Calculated properties

Compound & Space group & Case & Theory & Remark & Result \\
\hline
BCl$_{3}$ adsorbed on Ge(111)-(1×1)-H with monolayer H termination of the top Ge atoms & - & molecularly adsorbed at 0.80 per nm² & HSE06-D3//r2SCAN+rVV10 & not checked against measurements & adsorption energy (negative if bound) -0.36 eV \\
bare Mo(110) & - & Si atom (bonded to 2 H and 2 N, and to 2 Mo of the surface) of intact adsorbed SiH2(NMe2)2, coverage 0.89 per nm² & RPBE ΔSCF on r2SCAN+rVV10 geometries & not checked against measurements & core-level Si 2p3/2 binding-energy shift (relative to Si bonded to 2 H and 2 N in gaseous SiH2(NMe2)2, after adding the adsorbate-free surface's work function) -1.24 eV \\
Cl at the coincidence interface of Cu(111) with W(110) & - & substituting for Cu 3.1 Å from the interface plane, one solute atom per 1.11 nm², matched at 10:8 surface cells, rotated by 5.3°, W strained by -0.3% and -2.3% & r2SCAN meta-GGA & not checked against measurements; an idealized interface, with no sites tried inside the W & E$_{seg}$ vs. substitutional solute in bulk Cu (E$_{seg}$ < 0: segregation favored) -0.17 eV \\
amorphous GeSe & - & reaction Ge-Se + CH3OH → Ge-OCH3 + H-Se of one molecule with one Ge-Se bond, at one 2.4 Å bond picked as typical, with the attacked Ge bonded to 2 Se and 2 Ge, and the leaving Se to 2 Ge at an angle of 96° to the bond & PBE0-D3(BJ) on r2SCAN+rVV10 geometries & a learned potential made the glass & calculated E$_{LUMO}$ − E$_{HOMO}$ at Γ for the starting cell without the molecule 1.97 eV; calculated HOMO–LUMO gap of the reactant-complex cell at Γ 1.92 eV; calculated HOMO–LUMO gap of the transition-state cell at Γ 1.95 eV \\
gas-phase ligand exchange MoCp2Cl2 + AlCl3 → MoCpCl3 + AlCpCl2 & - & - & PW6B95-D3(BJ)//ωB97X-D3(BJ) & not checked against measurements; spin-contaminated & 298 K enthalpy of the transition structure for elementary step 1 of 2 on the singlet PES relative to infinitely separated reactants 58.7 kJ mol⁻¹ \\
near-interface Si vacancy in HfO$_{2}$/Si(001) & - & 8.5 Å into the Si from interface 2, the lower (001) face of Si against HfO2, at a site bonded to 4 Si & HSE06 hybrid DFT & one site in one model; a nearby site is lower; a lower state of another sort isn't counted; this method missed its lab check & vertical (Franck–Condon) transition level from charge state +1 to 0, above E$_{V}$ of Si 0.42 eV; structural relaxation energy after vertical charging, q = +1 to q = 0 0.30 eV; total mass-weighted displacement, +1/0 6.5 amu^½ Å \\
V_N + F near the Al$_{2}$SiO$_{5}$/GaN(0001) interface & - & depth 1.5 Å in the GaN, Ga-polar (0001) face against Al$_{2}$SiO$_{5}$, interface 1 & HISS & one site in one model; the defect moves or rebonds away from this site; includes a wider rearrangement of the stack; not checked against measurements & defect passivation energy with a reservoir of F$_{2}$ molecules and a mid-gap Fermi level in GaN (negative for an exothermic reaction) -2.58 eV; passivation ΔE (exothermic negative) for reaction with HF giving off 1/2 H$_{2}$, Fermi level at gap center of GaN 0.46 eV \\
uncovered TiN(100) substrate & - & one impact of a neutral 25 eV Ar atom, normal-incidence trajectory aimed 0.1 Å off the highest atom (N), 0.10 Å from N at the top and 0.10 Å from Ti at depth 2.2 Å below the top, slab at 0 K, at the moment the force on the projectile is greatest & r2SCAN molecular dynamics & one trajectory, not a mean & projectile force F$_{proj}$ 20.7 eV/Å; projectile–N nearest-neighbor distance 1.66 Å; signed depth of the projectile from the uppermost host atom (positive downward) -1.26 Å; kinetic energy (KE) of the impinging particle 10.52 eV \\
HfSe$_{2}$ under SnSSe (S-Sn-Se from the bottom), AbC BaC-stacked bilayer & - & stacking notation starts at the bottom, capitals mark anions, common in-plane lattice imposed on the layers & optB86b-vdW & not checked against measurements & E$_{VBM}$ − E$_{vac}$ (top side) -5.464 eV; CBM vs. vacuum (top surface) -5.254 eV \\
metal-insulator-metal stack (amorphous Al$_{2}$O$_{3}$, TiN(001) electrodes, O excess of 5.2 atoms/nm²) & - & Ti atom (bonded to 5 O at 1.75 to 2.18 Å and 1 N at 2.06 Å; bonded to the added O; 1.9 Å into the amorphous Al2O3 from the electrode's outer plane) at interstitial O (1.7 Å into the amorphous Al2O3 from the electrode's outer plane) in a stack & PBEsol ΔSCF on r2SCAN geometries & atoms' shifts narrowly missed their lab check; one small model of the interface; the stack has a lower, rebuilt form; includes a wider rearrangement of the stack; atoms move off their sites; a final state screened by an electron from the metal, up to 1 eV under the poorly screened one & Ti 2p core-level shift (CLS) referenced to the same atom in the defect-free cell 0.42 eV; initial-state part of the defect-induced Ti 2p BE shift (same atom, with vs. without the defect) -0.05 eV; ΔE$_{B}$^final(Ti 2p), screening term only, vs. the same atom without the defect 0.47 eV \\
F on O's site in amorphous In-Zn oxide (In:Zn = 1:5) & - & mean over sites & r2SCAN meta-GGA & a learned potential made the glass; not checked against measurements; a lower hop is often missed; one hop doesn't show how mobile it is; the sites that gave a value needn't be typical & minimum E$_{a}$ for a single F hop (q = +1) 1.55 eV \\
SiCl$_{4}$* → SiCl$_{3}$* + Cl* on Ni-precovered, Si-terminated NiSi$_{2}$(111) (15.6 Ni/nm²) & - & 1.15 nm² surface supercell & RPBE//rev-vdW-DF2 & DFT didn't follow the whole path & transition-state energy relative to the separately adsorbed products 1.22 eV; transition-state energy referenced to the vapor-phase reactant 0.57 eV \\
bare Pt(111) & - & C atom (in C2H5; bonded to 3 H and C; one of 2 alike) of reacted GaEt3 (split into C2H5Ga (on Pt) and 2 × C2H5 (on Pt)), coverage 0.94 per nm² & r2SCAN on r2SCAN+rVV10 geometries & other products may be lower & C Bader charge (ground state) -0.01 e; net Bader charge of the core-ionized carbon atom, core-hole charge included -1.12 e; adsorbate Bader electron gain in the core-hole state (overstates charge transfer) 0.55 \\
Ru substituted at Cu sites of the θ-CuAl$_{2}$(001)/TiN(001) coincidence interface, Al-terminated on the θ-CuAl$_{2}$ side & - & one solute atom per 0.72 nm², with TiN strained 0.3% and 0.3% to fit a 1:4 surface-cell match at 0° rotation & r2SCAN meta-GGA & not checked against measurements; an idealized interface, with no sites tried inside the TiN & E$_{seg}$^FS, substitutional solute from bulk CuAl$_{2}$ to the CuAl$_{2}$ fracture surface (negative = bound) -0.30 eV \\
freestanding polar orthorhombic (Pmn2_1) HfO$_{2}$ (100) slab with 8 cation layers & - & Miller indices referred to a 3.4 × 5.1 × 3.8 Å cell, 2 H$_{2}$O adsorbed per 39 Å² surface cell on each side & r2SCAN+rVV10 & not checked against measurements; sensitive to the arrangement of H; the k-mesh can miss a band edge & average bulk-based EA of the two surfaces 2.65 eV \\
aqueous-phase scission of the silicon–nitrogen bond in SiF$_{3}$-N(CH$_{3}$)$_{2}$ (a molecular model for SiCN) by HF & - & associative attack at 1 molar etchant, with 3 more water molecules included explicitly & B3LYP-D4/C-PCM & this method missed its lab check; rough, as its top isn't a saddle; ωB97M-V's Si-N barriers are far below those from measured etch rates & increase in Gibbs energy at 25 °C across the pair of points setting the barrier in ωB97M-V 63.2 kJ mol⁻¹ \\
the gas-phase protolysis RuHF4 + H2 → RuH2F3 + HF & - & - & PBE0-D3(BJ) on a saddle from the learned potential OrbMol-v2 & not checked against measurements; DFT didn't confirm this saddle & transition-state electronic energy relative to the separated reactants (quartet path, step 2 of 2) 127.8 kJ/mol \\
gallium phosphide (GaP) & - & silicon–vacancy defect pair ($\mathrm{Si_{Ga}}$–$\mathrm{V_{Ga}}$), Q = +1, S = 3/2, point group ~Cs & PBEsol on HSE06 geometries & such values missed their lab check; the ground state is unsure; not a gapped ground state in this method; not corrected for spin contamination & ZFS parameter D (spin-spin only) 189 MHz; magnitude of the transverse zero-field splitting from dipolar spin-spin coupling alone 0.00 MHz \\
SiH3(NMe2) adsorbed on bare WC(0001), ending in W & - & molecularly adsorbed at 1.14 per nm² & r2SCAN+rVV10 & - & adsorption-induced deformation energy of the surface 0.14 eV; adsorbate contribution to the deformation energy 1.83 eV; interaction energy of the deformed adsorbate and surface -5.62 eV; E$_{c}$^nl contribution to E$_{ads}$ -0.60 eV \\
orthorhombic (Pca2_1) Hf$_{0.5}$Zr$_{0.5}$O$_{2}$(001) ferroelectric capacitor with O-terminated RuO$_{2}$(100) electrodes at zero bias & - & 8 cation planes thick, ordered alloy, rutile RuO2 strained to fit the film, abrupt single-domain model, polarization counted from cubic fluorite, with 1 O added for each outermost cation at its top interface, at the top electrode & LDA on r2SCAN+rVV10 geometries & the same calculation in r2SCAN+rVV10 missed its lab check; carriers spilled into the film in r2SCAN+rVV10, so barriers and fields reflect a pinned band edge, not the interface; sensitive to spin; includes any change in the interface's bonding & ΔΦ$_{B}$ for electrons (P away from electrode − P toward electrode) -1.16 eV \\
wurtzite GaN co-doped with Li (12.5% of cation sites) and P (12.5% of cation sites) & - & zero stress, one Ga$_{36}$Li$_{6}$P$_{6}$N$_{48}$ special quasirandom structure (SQS) & HSE06 on r2SCAN+rVV10 geometries & this method missed its lab check & calculated band gap (counting any defect levels) 2.31 eV \\
Nb at an W site in a-W$_{36}$Si$_{14}$N$_{50}$ & - & site-averaged & r2SCAN meta-GGA & not checked against measurements; a learned potential made the glass & substitution energy with bulk Nb and bulk W as reference states -1.36 eV \\
reaction Si$_{2}$H$_{6}$* → SiH$_{3}$SiH$_{2}$* + H* on Ni/Si-terminated NiSi(111) precovered with 1.9 (EtCp) per nm² & - & 1.54 nm² surface supercell & harmonic transition-state theory on r2SCAN+rVV10//rev-vdW-DF2 & the same calculation in rev-vdW-DF2 missed its lab check on clean surfaces' barriers & log10 of the forward rate constant in s⁻¹ at 200 °C 12.7; log10 of the forward rate constant in s⁻¹ at 300 °C 12.4; log10 of the forward rate constant in s⁻¹ at 400 °C 12.2; log10 of the backward rate constant in site⁻¹ s⁻¹ at 300 °C and unit coverages 0.6 \\
H$_{2}$O adsorbed on the MeCp-precovered Ir(111) surface (1.9 MeCp/nm²) & - & 1.61 nm² surface supercell & RPBE//rev-vdW-DF2 & the same calculation in rev-vdW-DF2 missed its lab check on clean surfaces; the clean surface's cell may differ in width; it binds differently on the clean surface & weakening of adsorption relative to the clean surface (positive if weaker) -0.04 eV \\
amorphous Al$_{2}$O$_{3}$ on an amorphous SiO$_{2}$ substrate & - & O atom (bonded to 1 Si at 1.69 Å and 2 Al at 1.85 to 1.94 Å; 4.7 Å from the defect's centre; 0.8 Å into the amorphous Al2O3 from the interface) at an O vacancy (charge +1; spin moment 1 μB; 2.6 Å into the amorphous Al2O3 from the interface) in a stack & HSE06 ΔSCF & atoms' shifts narrowly missed their lab check; one small model of the interface; the mean of any spin-split line & O 1s core-level shift (CLS) referenced to the same atom in the defect-free cell 2.29 eV \\
fully H-terminated diamond (111), i.e. one H atop each top-layer C & - & ordered monolayer of the alkyne C12H5F17 (C-H* + R-C≡CH → C-CH=CHR*, R = 1H,1H,2H,2H-perfluorodecyl) & r2SCAN+rVV10 on rev-vdW-DF2 geometries & this kind of calculation missed its lab check & energetically most favorable coverage on a per-molecule basis (out of 2.61, 3.04 and 3.65) 3.04 molecules/nm² \\
BiSbTe3 & P2/m & H on Te's site, an ordered alloy, on the 2n site with 1 Sb + 2 Bi neighbours at a mean 3.04 Å & DD-RSH-CAM & this charge state isn't settled & closest hydrogen–antimony distance, charge state +1 1.76 Å; magnitude of the H displacement from its lattice site for defect charge +1 1.23 Å; closest hydrogen–antimony distance, charge state -1 1.75 Å; magnitude of the H displacement from its lattice site for defect charge -1 1.28 Å \\
ordered Hf$_{0.5}$Zr$_{0.5}$O$_{2}$ & Pc, #7 & silicon–vacancy defect pair ($\mathrm{Si_{Hf}}$–$\mathrm{V_{O}}$), 2Hf+1Zr-coordinated O site (mean 2.11 Å), net spin polarization 1 μB in the +1 charge state and 0 μB in the 0 charge state, +1 state taken in its metastable configuration & DD-r2SCAN & it has rearranged away from the named sites; one charge is never the lowest (negative U); the host also self-traps holes; such barriers missed their lab check, and real ones can be far lower & classical h⁺ capture barrier (CCD curve crossing, q$_{initial}$ = 0) 0.72 eV; Marcus barrier height for hole trapping at the defect with charge 0 0.49 eV \\
C$_{2}$H$_{6}$ adsorbed on amorphous Al$_{2}$O$_{3}$ (F: 7.2 nm⁻²) & - & molecularly adsorbed at 0.90 per nm² & r2SCAN+rVV10 & not checked against measurements; one small patch, and a learned potential made the glass; the surface is metastable, as it has a lower form & adsorption energy (negative if bound) -0.37 eV \\
magnesium oxide (MgO) & - & technetium substitutional on magnesium, μ$_{tot}$(q = +3) = 2 μB, μ$_{tot}$(q = +2) = 3 μB & r2SCAN meta-GGA & one charge would lose its carrier to a band; from an extrapolated curve; such values missed their lab check & Franck–Condon relaxation energy in charge state +3 after a vertical transition from charge state +2 0.94 eV; HR factor, q = +3, starting at the q = +2 geometry 12 \\
silicon carbide (SiC) & F$\bar{4}$3m, #216 & substitutional O on the C site at the Si core of the Lomer edge dislocation, Burgers vector 1/2⟨110⟩, line along ⟨110⟩, glide plane (001), core structure: 5/7 ring, one defect per 12.3 Å of line & r2SCAN meta-GGA & not checked against measurements; the crystal between the cell's cores is strongly sheared & ε(+2/+1) − E$_{VBM}$,bulk at the core 1.16 eV; ε(+1/0) − E$_{VBM}$,bulk at the core 1.43 eV; +2/+1 charge-state transition energy in the bulk crystal, away from the dislocation, referenced to the bulk valence band edge 1.43 eV; +1/0 charge-state transition energy in the bulk crystal, away from the dislocation, referenced to the bulk valence band edge 1.69 eV \\
vanadium aluminum carbide (V$_{2}$AlC) & P6$_{3}$/mmc, #194 & $\mathrm{Nb_{i}}$ migration & r2SCAN meta-GGA & - & m_Nb, lowest-energy state 0 μB; relaxation volume in the lowest-energy state 20.9 Å3; shortest Nb–C interatomic distance in the most stable configuration 2.13 Å; shortest Nb–Al interatomic distance in the most stable configuration 2.72 Å \\